Crystal; Space group; Functional; Bulk modulus [GPa]
Ga1 Y2 Zn1; Fm3̄m, cubic; r2SCAN meta-GGA; 69
Ag1 Sc4 Zn5; P4/mmm, tetragonal; r2SCAN meta-GGA; 86
Cu1 Ni1; I4₁/amd, tetragonal; r2SCAN meta-GGA; 188
Sr3SnSe4; P4/mmm; r²SCAN+rVV10; 48
Ca2 Hf1 P4 Ta1; P2/m, monoclinic; r2SCAN meta-GGA; 96
Sr1 Y5; Amm2, orthorhombic; r2SCAN meta-GGA; 34
Cr1 F4 O2; P1̄, triclinic; r²SCAN+rVV10; 20
C3H5BrN2O; P21/c; r²SCAN+rVV10; 16